Calculated properties

Q: What does r2SCAN give for intermetallic MgTiPd2 in Fm-3m?
A: The bulk modulus is 139 GPa.

Q: What does r2SCAN give for Sr2AuGe (strontium gold germanide) in P21/m?
A: The bulk modulus is 41 GPa.

Task: estimate the r2SCAN result for intermetallic Pt2CuGa in P4/mmm.
Answer: bulk modulus 213 GPa

Task: estimate the r2SCAN result for intermetallic PdPt9Cu2 in P4/mmm.
Answer: bulk modulus 248 GPa